Computed values

| Crystal | Space group | System | Functional | Remark | Result |
|---|---|---|---|---|---|
| Ge2 Na2 O7 Zr1 | P-1, no. 2 | F_O defect (site 4 of 7), 1 in 14 | r2SCAN+rVV10 | - | total magnetization of the cell 1 μB |
| Fe3CoPtNi | Amm2 | - | DFT-PBEsol | - | net magnetization 1.7 μB per atom |
| Co1 Ru3 Sc2 | R-3m, no. 166 | Ni_Co defect, 1 in 4 | DFT-PBEsol | - | ΔE_sub -0.3 eV |
| ordered NiSe1.5S0.5 | C2/m, no. 12 | two-dimensional (2D) nanosheet, 1 layer | MACE-MPA-0 (machine-learned potential) | doubtful: it includes the strain energy of another functional's geometry | E_form -0.2 eV/atom |
| Al2 Co2 Ti1 | I4/mmm, no. 139 | - | AM05 | - | DOS within ~0.4 eV of E_F 0.954 states/eV per atom; electron spin polarization in an energy window around E_F -29.93 %; max. atomic spin moment m_s 1.272 μB |
| Al1 Fe4 Hf5 | P4/mmm, no. 123 | - | DFT-PBEsol | - | B_0 162 GPa |
| Ag1 Sn1 Y1 (10-10) surface | P63mc, no. 186 | 12.1 Å film | DFT-HSE06 | - | DOS within ~0.2 eV of E_F 0.236 states/eV per atom |
| Ba1 O8 Ta5 | P4/m, no. 83 | neutral v_Ta defect (4-fold site), 28-atom cell, from the pure elements | DFT-HSE06 | doubtful: it includes the strain energy of another functional's geometry | E_f 4.7 eV |
| Ba6 Hf1 O14 Zr3 | Amm2, no. 38 | - | MACE-MPA-0 (machine-learned potential) | - | cell volume per atom 17 Å^3/atom |
| C1 Co4 N1 | Fdd2, no. 43 | - | PBEsol+DMFT | - | maximum PM-phase persistent d-shell moment 0.244 μB; max. instantaneous d moment 1.513 μB; quasiparticle mass renormalization 1.587 |
| Ca3 O1 Si1 | Imma, no. 74 | S_Si defect, 1 in 6 | DFT (LDA) | doubtful: it includes the strain energy of another functional's geometry | ΔE_sub -0.8 eV |
| Rb2GeClBr3 | Immm | (100) surface, 12.9 Å film | DFT-PBEsol | - | IP 4.6 eV |
| Pt3 Sc2 Sn1 (10-10) surface | P-3m1, no. 164 | 11.9 Å film | DFT-PBEsol | - | DOS within ~0.2 eV of E_F 0.472 states/eV per atom |
| Co4 Fe3 Pt1 | I4/mmm, no. 139 | neutral Pt_Co defect, 32-atom cell, from the pure elements | DFT-r2SCAN | - | E_f -0.1 eV |
| Ba2 Cu2 Se5 U1 | C2/m, no. 12 | - | DFT-r2SCAN | - | max. atomic spin moment m_s 2.151 μB |
| Ti3B3N | Cmcm | (001) surface, 6.0 Å film | DFT-HSE06 | - | calculated band gap 0.0 eV |